Simulation summary

When monoclinic BaSrO4 in C2/m, #12 (at 12 GPa) is calculated with r2SCAN meta-GGA, the volume per atom is 14 A^3/atom.

We ran PET-MAD-S 1.6 (machine-learned potential) on VB3 in R-3m (-1.6% uniaxial strain along [1-100]) and found that its volume per atom is 8 A^3/atom.

We ran SevenNet-0 (machine-learned potential) on trigonal RuMo4Ni in P3m1, #156 and found that its volume per atom is 15 A^3/atom.

We ran PET-OMAD-S+D3(BJ) (machine-learned potential) on cubic Ne in Im-3m, #229 (at 1.5 GPa) and found that its volume per atom is 14 A^3/atom.

When tetragonal Ga2B3N3P2 in I-4m2, #119 (at 3 GPa) is calculated with r2SCAN meta-GGA (remark: doubtful: it relaxed to a cell whose proportions differ from the given one's by over 8%), the volume per atom is 10 A^3/atom.

When monoclinic Na4Y2ScInS8 in C2/m, #12 is calculated with r2SCAN meta-GGA, the volume per atom is 22 A^3/atom.

When tetragonal NbTaGe in I4/mmm, #139 is calculated with HSE12s, the volume per atom is 17 A^3/atom.

When rhombohedral SiBiSe3 in R-3, #148 is calculated with r²SCAN+D3(BJ), the volume per atom is 27 A^3/atom.

We ran GGA-PBEsol on orthorhombic AgScInAl in Pmmm, #47 (+0.75% uniaxial strain along [010]) and found that its volume per atom is 19 A^3/atom.

When trigonal InAl3SbAs3 in P3m1, #156 (-2% biaxial strain in the (0001) plane) is calculated with GGA-PBEsol, the volume per atom is 25 A^3/atom.

When hexagonal CaAgBi in P-6m2, #187 is calculated with PET-OMat-S (machine-learned potential), the volume per atom is 28 A^3/atom.

When tetragonal Mo2Ni in I4/mcm, #140 (+1.6% biaxial strain in the (001) plane) is calculated with GGA-PBEsol, the volume per atom is 14 A^3/atom.